First-principles data

hexagonal La2O3 (P-3m1), F on O's site next to Ge on La's site, charge -1, spin 1/2, on the O site with 4 La at a mean 2.39 Å, about C1 symmetry, nucleus: Ge with 2 O at 1.93 to 1.99 Å and 1 La at 3.24 Å, part of the defect and with the most spin by DFT-HSE06 (remark: this charge is never the stable one; the isotropic part lacks core polarization) => ⁷³Ge A-tensor principal component with the smallest absolute value -9.05 MHz, ⁷³Ge hyperfine principal value A2 (ordered by magnitude) 69.3 MHz, germanium-73 hyperfine interaction along the principal axis of strongest coupling 71.8 MHz
diamond-cubic Ge, vacancy–antimony defect pair (V_Ge–Sb_Ge), at the measured lattice, charge -2, spin 1/2, about Cs symmetry, nucleus: Ge with 4 Ge at 2.46 to 2.52 Å, 4.46 Å from the atom with the most spin, mean of 2 alike by DFT-HSE06 (remark: probably depends on the cell's size; the isotropic part lacks core polarization) => ⁷³Ge A-tensor principal component with the smallest absolute value -4.02 MHz, ⁷³Ge hyperfine principal value A2 (ordered by magnitude) -4.07 MHz, germanium-73 hyperfine interaction along the principal axis of strongest coupling -6.45 MHz
corundum (Al₂O₃), silicon–germanium defect pair (Si_Al–Ge_Al), charge -1, spin 1/2, about C3 symmetry, nucleus: Ge with 3 O at 2.04 Å, part of the defect and with the most spin by DFT-HSE06 (remark: this charge is never the stable one; the isotropic part lacks core polarization) => ⁷³Ge A-tensor principal component with the smallest absolute value -48.4 MHz, ⁷³Ge hyperfine principal value A2 (ordered by magnitude) 84.9 MHz, germanium-73 hyperfine interaction along the principal axis of strongest coupling 84.9 MHz
argutite (GeO₂), vacancy–gallium defect pair (V_O–Ga_Ge), charge 0, spin 1/2, about Cs symmetry, nucleus: Ge with 5 O at 1.86 to 1.93 Å, with the most spin by DFT-HSE06 (remark: this charge is never the stable one; the isotropic part lacks core polarization) => ⁷³Ge A-tensor principal component with the smallest absolute value -423 MHz, ⁷³Ge hyperfine principal value A2 (ordered by magnitude) -423 MHz, germanium-73 hyperfine interaction along the principal axis of strongest coupling -459 MHz